Calculated properties

Within PET-OMAD-S (machine-learned potential), Tl2InGaSe4 in I-42m is found to have an enthalpy of mixing ΔH_mix from the I4/mcm end members TlInSe2 and TlGaSe2 of 1.848 meV per atom.